DFT-r2SCAN run on Hf₃Zr₂TaN₆ (P3m1), Ta_Hf× defect (site 3 of 3), 48-atom supercell finished: density of states within about 0.4 eV of the Fermi level = 0.268 states/eV per atom
DFT-r2SCAN run on Ti₂CuAl₃ (R3̄m), V_Cu× defect, 48-atom supercell finished: density of states within about 0.4 eV of the Fermi level = 0.844 states/eV per atom
DFT (LDA) run on LaYZnAl (F-43m) finished: density of states within about 0.4 eV of the Fermi level = 0.763 states/eV per atom
AM05 run on CoPd (P6̄m2), Ni_Pd defect (site 1 of 2), 25% Ni substitution finished: density of states within about 0.4 eV of the Fermi level = 1.132 states/eV per atom, spin polarisation near the Fermi level = -57.62 %, net spin moment of the cell = 8.527 μB, largest spin moment on one atom = 1.852 μB
HISS run on Hf₂TiPd₂Ni₂Sb₄ (P1) finished: density of states within about 0.4 eV of the Fermi level = 0.219 states/eV per atom
DFT-HSE06 run on A15 Nb₃Si, Bi_Si defect, 25% Bi substitution finished: density of states within about 0.4 eV of the Fermi level = 0.817 states/eV per atom
DFT-HSE06 run on YAlSi (P31m), Bᵢ× defect, 27-atom supercell finished: density of states within about 0.4 eV of the Fermi level = 0.305 states/eV per atom
r2SCAN+rVV10 run on Mn₆CN₂ (P3̄1m), S_N defect, 1 in every 6 substituted finished: density of states within about 0.4 eV of the Fermi level = 0.530 states/eV per atom, spin polarisation near the Fermi level = -7.73 %, net spin moment of the cell = 46.41 μB, largest spin moment on one atom = 2.710 μB
TM run on Hf₃Sn₂Se₅Te₅ (P1), V_Se× defect (site 5 of 5), 30-atom supercell finished: density of states within about 0.4 eV of the Fermi level = 0.327 states/eV per atom
r2SCAN+SOC run on Sc₄Ir₃Ag (R3̄m) finished: density of states within about 0.4 eV of the Fermi level = 0.445 states/eV per atom
DFT-PBEsol run on pseudolyonsite (copper(II) orthovanadate), Ga_Cu defect (site 1 of 2), 1 in every 6 substituted (remark: not the ground state) finished: density of states within about 0.4 eV of the Fermi level = 0.275 states/eV per atom, spin polarisation near the Fermi level = -60.00 %, net spin moment of the cell = 3.998 μB, largest spin moment on one atom = 0.536 μB
DFT-r2SCAN run on Ag₂SnSbTe₄ (P2/m), V_Ag× defect (site 1 of 2), 32-atom supercell finished: density of states within about 0.4 eV of the Fermi level = 0.311 states/eV per atom
r2SCAN+rVV10 run on 6H-BaFeO₃ (P6₃/mmc), Cd_Fe defect (site 2 of 2), 1 in every 6 substituted finished: density of states within about 0.4 eV of the Fermi level = 0.150 states/eV per atom, spin polarisation near the Fermi level = -6.27 %, net spin moment of the cell = 17.99 μB, largest spin moment on one atom = 3.746 μB
DFT-PBEsol run on Ti2MnPd9 (P4/mmm) finished: density of states within about 0.4 eV of the Fermi level = 0.562 states/eV per atom, spin polarisation near the Fermi level = 13.74 %, largest spin moment on one atom = 3.960 μB
DFT-PBEsol run on Sc₃In₇ (P1̄), Hf_Sc defect (next to 10 In and 2 Sc), 1 in every 9 substituted finished: density of states within about 0.4 eV of the Fermi level = 0.505 states/eV per atom
r2SCAN+rVV10 run on zeta-Fe2N-type tungsten semicarbide, Cr_W defect, 1 in every 16 substituted finished: density of states within about 0.4 eV of the Fermi level = 0.496 states/eV per atom
DFT-PBEsol run on Mg2ScCu (C2/m), Li substituting for Mg (12-fold site), 1 in 16 finished: density of states within about 0.4 eV of the Fermi level = 0.687 states/eV per atom
DFT-PBEsol run on TiNi2Si3 (I4/mmm), Pd substituting for Ni (5-fold site), 1 in 16 (remark: doubtful: it relaxed to a cell whose proportions differ from the given one's by over 8%) finished: density of states within about 0.4 eV of the Fermi level = 0.453 states/eV per atom
MS-B86bl run on Ba₂YPdO₆ (Fm3̄m) finished: density of states within about 0.4 eV of the Fermi level = 0.811 states/eV per atom
DFT-r2SCAN run on La₂Au₃AgAl₄ (P4̄m2), V_Au× defect (5-fold site), 30-atom supercell finished: density of states within about 0.4 eV of the Fermi level = 0.538 states/eV per atom
r2SCAN+SOC run on Zr₃Ti₃Ge₂P (P6̄2m) finished: density of states within about 0.4 eV of the Fermi level = 0.429 states/eV per atom
DFT-PBEsol run on Mg3Pt12Ge (P4/mmm), Mn substituting for Mg (site 1 of 2), 1 in 6 finished: density of states within about 0.4 eV of the Fermi level = 0.689 states/eV per atom, spin polarisation near the Fermi level = 8.11 %, net spin moment of the cell = 3.139 μB, largest spin moment on one atom = 3.552 μB
DFT-HSE06 run on PtCuAl₆ (Pmmm), V_Cu× defect, 32-atom supercell finished: density of states within about 0.4 eV of the Fermi level = 0.336 states/eV per atom
DFT-PBEsol run on Ti2TaMoPt4Al8 (Fmm2) finished: density of states within about 0.4 eV of the Fermi level = 0.707 states/eV per atom, highest zone-centre vibration of the computed cell = 347.3 cm⁻¹, energy of mixing from TiMoPt2Al4 and TiTaPt2Al4 in the Pmm2 structure = 0.295 meV/atom